Calculated properties

crystal, symmetry, method, result, measured
tetragonal LaRuGe2Si, "I4mm, No. 107", r2SCAN, "ħω_p (intraband, unscreened) 4.20 eV; smallest eigenvalue of the unscreened plasma frequency tensor 3.72 eV; position of the lowest plasmon resonance 15.43 eV; negative of the ratio of the real to the imaginary part of the permittivity at 633 nm 0.01; solar absorptivity of the opaque material 44 %; visible light transmittance of a 10 nm film 21 %", -
YNiCu2Ga4, R-3m, r2SCAN, "ħω_p (intraband, unscreened) 5.57 eV; smallest eigenvalue of the unscreened plasma frequency tensor 4.00 eV; position of the lowest plasmon resonance 14.44 eV; solar absorptivity of the opaque material 40 %; visible light transmittance of a 10 nm film 23 %; spectral width of the hyperbolic regime 0.00 eV", -
orthorhombic Sr4Pd3Cu, "Pmm2, No. 25", r2SCAN, "ħω_p (intraband, unscreened) 3.47 eV; smallest eigenvalue of the unscreened plasma frequency tensor 3.06 eV; position of the lowest plasmon resonance 6.46 eV; negative of the ratio of the real to the imaginary part of the permittivity at 633 nm 0.13; solar absorptivity of the opaque material 49 %; visible light transmittance of a 10 nm film 40 %", -
hexagonal K2Mo3As3, "P-6m2, No. 187", r2SCAN+rVV10, "ħω_p (intraband, unscreened) 1.62 eV; smallest eigenvalue of the unscreened plasma frequency tensor 0.68 eV; position of the lowest plasmon resonance 0.65 eV; energy width of the transparent range above the plasmon 0.00 eV; solar absorptivity of the opaque material 62 %; visible light transmittance of a 10 nm film 25 %", -
ZnIn2Ga2, R-3m, r2SCAN, "ħω_p (intraband, unscreened) 9.84 eV; position of the lowest plasmon resonance 12.15 eV; negative of the ratio of the real to the imaginary part of the permittivity at 633 nm 2.7; solar absorptivity of the opaque material 9 %; visible light transmittance of a 10 nm film 12 %; spectral width of the hyperbolic regime 0.00 eV", -
hexagonal SrLaNi4Si2, "P-6m2, No. 187", r2SCAN, "ħω_p (intraband, unscreened) 5.15 eV; smallest eigenvalue of the unscreened plasma frequency tensor 2.05 eV; position of the lowest plasmon resonance 12.69 eV; negative of the ratio of the real to the imaginary part of the permittivity at 633 nm 0.14; solar absorptivity of the opaque material 42 %; visible light transmittance of a 10 nm film 36 %", -
Sc3Pt2, R-3, r2SCAN, "ħω_p (intraband, unscreened) 1.82 eV; smallest eigenvalue of the unscreened plasma frequency tensor 1.76 eV; position of the lowest plasmon resonance 11.66 eV; negative of the ratio of the real to the imaginary part of the permittivity at 633 nm 0.29; solar absorptivity of the opaque material 43 %; visible light transmittance of a 10 nm film 34 %", -
La6SnBi, P4/mmm, r2SCAN, "ħω_p (intraband, unscreened) 4.23 eV; smallest eigenvalue of the unscreened plasma frequency tensor 4.04 eV; position of the lowest plasmon resonance 10.02 eV; negative of the ratio of the real to the imaginary part of the permittivity at 633 nm 0.54; solar absorptivity of the opaque material 36 %; visible light transmittance of a 10 nm film 31 %", -
cubic LaPd3S4, "Pm-3n, No. 223", r2SCAN, "ħω_p (intraband, unscreened) 2.46 eV; position of the lowest plasmon resonance 16.63 eV; solar absorptivity of the opaque material 62 %; visible light transmittance of a 10 nm film 37 %; average interband ε₂ between 800 and 2500 nm 7.4", -
rhombohedral gold (Au), "R-3m, No. 166", r2SCAN, "ħω_p (intraband, unscreened) 9.14 eV; position of the lowest plasmon resonance 22.54 eV; interband threshold energy E_ib 2.05 eV; negative of the ratio of the real to the imaginary part of the permittivity at 633 nm 7.2; solar absorptivity of the opaque material 20 %; visible light transmittance of a 10 nm film 59 %", Au (Fm-3m): plasma energy = 9.1 eV (Drude plasma energy)
CaZr4Se8, R-3m, r2SCAN+rVV10, "ħω_p (intraband, unscreened) 2.97 eV; smallest eigenvalue of the unscreened plasma frequency tensor 1.33 eV; position of the lowest plasmon resonance 1.18 eV; energy width of the transparent range above the plasmon 0.45 eV; solar absorptivity of the opaque material 67 %; visible light transmittance of a 10 nm film 43 %", -
tetragonal CaCrC, "P4/nmm, No. 129", r2SCAN+rVV10, "ħω_p (intraband, unscreened) 2.72 eV; smallest eigenvalue of the unscreened plasma frequency tensor 1.54 eV; position of the lowest plasmon resonance 11.02 eV; solar absorptivity of the opaque material 53 %; visible light transmittance of a 10 nm film 38 %; spectral width of the hyperbolic regime 0.00 eV", -